Computed values

At the PBEsol, quasi-harmonic to first order level, rhombohedral MoZn9 (space group R-3m) shows an average linear thermal expansion coefficient at 300 K (PBEsol) of 17.7 10⁻⁶/K, a linear thermal expansivity α averaged from 300 K to 1000 K using the PBEsol functional of 18.2 10⁻⁶/K, a PBEsol Grüneisen parameter γ at 300 K of 2.06 and a (∂P/∂T)_V at 300 K from PBEsol of 5.85 MPa/K.
At the r²SCAN level, CdSnP2 (space group Pna21) shows an electron effective mass m* of 0.09 m_e. Experimentally, CdSnP2 (chalcopyrite, I-42d) has an electron mass of 0.036 m_e (300 K).
According to time-dependent LDA, tetragonal Re3BeAlSi4 (space group P4/nmm) has a TDDFT principal electron energy-loss peak position of 22.4 eV.
According to r²SCAN+rVV10, harmonic, Pa3Ir3Sb4 (space group I-43d) (element: Sb) has a r2SCAN+vdW rms vibrational amplitude of Sb per Cartesian direction at 298 K of 0.069 angstrom.
At the r²SCAN+rVV10 level, α-ThC2 (space group C2/c) shows a current spin polarization (I_maj − I_min)/(I_maj + I_min) of 0.0 %, an RMS Fermi velocity vF,rms of 7.84 10⁵ m/s, a minimum plasma frequency over all directions of 3.76 eV, a ρλ product of 11.8 10⁻¹⁶ Ω m², a ρλ along the best axis of 8.6 10⁻¹⁶ Ω m² and a ρ0λ along the worst transport axis of 27.1 10⁻¹⁶ Ω m².
According to a learned potential, quasi-harmonic to first order, on a structure that the potential relaxed and DFT didn't, tetragonal ScCu4P2 (space group P4_2/mnm) has a linear thermal expansion coefficient αc at 300 K calculated with a machine learning interatomic potential of 15.5 10⁻⁶/K.
At the r²SCAN level, half-Heusler VRuSb shows an average lattice thermal conductivity κL at 300 K without isotope scattering (Boltzmann transport equation, r2SCAN) of 17.13 W/m·K and a fractional four-phonon contribution to the inverse lifetime of heat-carrying phonons at 300 K from Boltzmann transport theory at the r2SCAN level of 6 %.
According to r²SCAN, langasite-type Ca3Ga3TaSi2O14 has a low-frequency dielectric constant of 23.7. In experiments on it, the static permittivity is 18.2 (langasite type, ordered, single crystal, along a, 298 K).
At the r²SCAN+rVV10 level, tetragonal CsHBr2 (space group I4/mcm) shows a calculated density of 3.66 g/cm3, a ΔE vs. competing phases of -5 meV atom⁻¹ and a crystal binding energy relative to isolated atoms of 2.71 eV atom⁻¹.
At the PET-OMAD, harmonic (on a structure that the potential relaxed and DFT didn't) level, RbBaAs (space group P63/mmc) (element: Ba) shows a lowest zone-center optical phonon frequency (MLIP, imaginary shown as negative) of 23 cm⁻¹, a maximum phonon frequency at Γ from a machine-learned interatomic potential (no NAC) of 123 cm⁻¹, a lowest vibrational wavenumber among modes that double the unit cell (machine-learned force field, negative when imaginary) of 13 cm⁻¹, a largest imaginary phonon frequency from a machine-learning potential (given as negative, 0 if none) of 0 cm⁻¹, an upper limit of the phonon spectrum predicted by an ML potential of 148 cm⁻¹ and an average phonon frequency from a machine-learning interatomic potential of 80 cm⁻¹.
According to r²SCAN, from the optical spectrum, rocksalt ThGe has an intraband plasma frequency of 1.70 eV.
According to r²SCAN, tetragonal LiMg2Ag (space group P4/mmm) has a calculated density of 3.60 g/cm3, a ΔE vs. competing phases of 47 meV atom⁻¹, a crystal binding energy relative to isolated atoms of 2.11 eV atom⁻¹ and a Fermi-level density of states of 0.31 per eV per atom.